DFT results

formula & symmetry & case & functional & remark & result \\
\hline
Ta(110) with a terrace Cl density of 0.8 per nm² & - & etch step *TaCl + *Cl → TaCl2(g) (the Ta is an adatom, and takes Cl from the terrace), 1.23 nm² cell & rev-vdW-DF2//r2SCAN+rVV10 & not checked against measurements; its electronic state is in doubt; the product is barely a minimum & energy change of the surface reaction up to the adsorbed products, without desorption 0.22 eV \\
gaseous CoCp(SMe2) & - & name: (cyclopentadienyl)(dimethyl sulfide)cobalt & B2GP-PLYP-D3(BJ)//ωB97X-D3(BJ) & not checked against measurements & VIE 6.33 eV; adiabatic ionization energy 6.27 eV \\
wurtzite BeO & P63mc & B on Be's site, charge -3, atom: B with 1 O at 1.38 Å and 4 Be at 1.77 to 2.06 Å, part of the defect & HSE06 ΔSCF on r2SCAN geometries & such values missed their lab check, which had only other elements & B 1s binding energy minus that of boron substituting for beryllium in charge state +1 -8.23 eV \\
Ti2N & P42/mnm & B trapped at a vacancy of Ti, B next to 1 N, including the vacancy's formation, B taken from B2H6 with release of H2, removed Ti referred to the pure element & r2SCAN+rVV10 on rescaled r2SCAN geometries & not checked against measurements & dissolution energy neglecting zero-point vibrations 4.29 eV; solution energy E$_{sol}$ with r²SCAN ZPE 3.95 eV \\
amorphous In-Ga mixed oxide with a molar In-to-Ga ratio of 2:1 & - & Ga atom (bonded to 5 O at 1.84 to 2.16 Å), defect-free, quenched sample 3 & r2SCAN with semicore states & such values missed their lab check; a learned potential made the glass & C_Q (e²qQ/h) of ⁷¹Ga -28.7 MHz \\
amorphous In-Ga oxide (In:Ga = 3:1) & - & H atom (neighbours In at 1.88 Å (which has 4 O), In at 2.07 Å (5 O); nearest O at 2.60 and 2.75 Å) at an O vacancy holding one H (charge +1; as H on metal; the missing O was bonded to 4 In; nearest metals In at 2.0 Å, In at 2.2 Å, In at 2.4 Å, In at 2.6 Å and In at 3.3 Å) & HSE06 on r2SCAN geometries & such values missed their lab check, which had only other elements; a learned potential made the glass & ²H quadrupole coupling C_Q (eQV_zz/h) 0.044 MHz; electric-field-gradient (EFG) asymmetry η 0.27 \\
Li and Y co-doped wurtzite ZnO (8.33% and 8.33% of cation sites, respectively) & - & stress-free, one quasi-random Zn40Li4Y4O48 cell, uniform polarization reversal through the layered hexagonal structure & r2SCAN+rVV10 & - & anion switching displacement relative to the cations (mean) 1.109 angstrom; effective charge per anion over the polarization reversal path -2.00 e \\
monoclinic zirconium oxide & - & F dopant on an O site complexed with an Y dopant on a Zr site, charge +1, spin 1/2, on the O site with 3 Zr at a mean 2.09 Å, about C1 symmetry, nucleus: Zr with 7 O at 2.06 to 2.27 Å, 4.3 Å from the atom with the most spin & HSE06 hybrid DFT & the isotropic part lacks core polarization & axial hyperfine parameter b of ⁹¹Zr (defined by A∥ = a + 2b) -0.45 MHz \\
HfF$_{4}$ ($\bar{1}$11) surface & - & reaction Hf* + 4 F* + 3 C2H6(g) → Hf vacancy + HfF(C2H5)3(g) + 3 HF(g) at a top Hf atom (originally bonded to 6 F), 1.78 nm² cell & RPBE//r2SCAN+rVV10 & r2SCAN+rVV10 missed its lab check on which materials etch & overall energy of reaction per atom etched 8.64 eV \\
pristine (0001) facet of hexagonal-phase La$_{2}$O$_{3}$ & - & C atom (bonded to H and 2 C, and to La of the surface) of intact adsorbed hexafluoroacetylacetone (enol), coverage 0.83 per nm² & r2SCAN ΔSCF on r2SCAN+rVV10 geometries & not checked against measurements; a little less sure, as it converged slowly & C 1s binding energy shift vs. C bound to H and 2 C in gaseous hexafluoroacetylacetone -2.86 eV; final-state (screening) part of the C 1s shift (relative to C bonded to H and 2 C in gaseous Hhfac) -1.44 eV \\
the reaction 5 Mo(CO)6(g) + 3 SiHCl3(g) + 3 H2(g) → Mo5Si3(s) + 30 CO(g) + 9 HCl(g) & - & - & ωB97M-V with measured sublimation enthalpies and rev-vdW-DF2's formation energy of the solid & this method missed its lab check & ΔH_298K for the reaction 14.59 eV \\
GaN(10-10), with one NH2 on each top Ga and one H on each top N & - & reaction N-H* + InMe3 → N-InMe2* + CH4 (first ligand exchange), 0.99 nm² cell & HSE06-D3(BJ)//r2SCAN+rVV10 & - & position of the reacted slab's lowest empty electronic state relative to E$_{vac}$ after release of any product gas -2.75 eV \\